DFT results

diffusion of the interstitial C along the coincidence interface of Al-terminated θ-CuAl2(001) with TiN(001), matched at 1:4 surface cells, rotated by 0°, TiN strained by 0.3% and 0.3% by GGA-PBEsol (remark: the same calculation in r2SCAN missed its lab check; an idealized interface) -> segregation energy from the same defect in bulk CuAl2 (negative if bound) 0.04 eV